- MnPbSi₂O₆ [C2/c]: r2SCAN+U maximum local magnetic moment 4.27 μB, magnetic polarization J 0.00 T, energy by which FM order is favored over the best competing order -1.9 meV per magnetic atom
- PbCu(AsO4)(OH) [Pnma]: DFT-r2SCAN formation energy per atom -1.2 eV atom⁻¹
- Ir₃YB₂ [P6/mmm]: DFT-r2SCAN magnetic moment per atom 0.0 Bohr magnetons per atom
- InBr3 [P63/mmc]: HSE06+D3 computed energy band gap 2.8 eV
- PdCd₂O₄ [Pbam]: DFT-r2SCAN calculated density 7.77 g/cm^3, energy above the convex hull of competing phases -13 meV atom⁻¹, atomisation energy per atom 3.50 eV atom⁻¹
- Y₃O₃ICl₂ [C2/m]: DFT-HSE06 computed smallest direct band-gap energy Eg,dir 5.62 eV
- PdFeOCl₃ [C2/m]: r2SCAN+U+rVV10 average volume per atom 20 Å³/atom
- Hg2FeWO6 [P1]: r2SCAN+U formation energy per atom -1.4 eV atom⁻¹